DFT results

gamma-indium monoselenide, -1.2% biaxial strain in the (10-10) plane / r2SCAN+D3(BJ) / energy relative to the unstrained cell: 1.529 meV/atom / mean in-plane stress, positive in tension: -0.682 GPa
Ti₂FeIr₂CuGa₂ in #115, -1.5% biaxial strain in the (001) plane, other dimensions held / DFT (r2SCAN) (remark: doubtful) / energy relative to the unstrained cell: 8.853 meV/atom / mean in-plane stress, positive in tension: -6.937 GPa